DFT results

Compound	Case	Theory	Remark	Optical band gap widening [eV]	Hole conductivity effective mass [m_e]	Bare free-carrier plasmon energy [eV]
γ-InSe (R3m) with P on 3.12% of the Se sites (5.3×10²⁰ cm⁻³)	bulk layered crystal, periodic array of neutral dopants, site beside 3 In (in its layer's lower half, along z), at the undoped r2SCAN+rVV10 lattice, site symmetry 3m, no spin-orbit coupling	LAK on r2SCAN+rVV10 geometries	the same calculation in HSE06 missed its lab check; another form is close in energy, and other methods may prefer it	0.483	0.571	1.13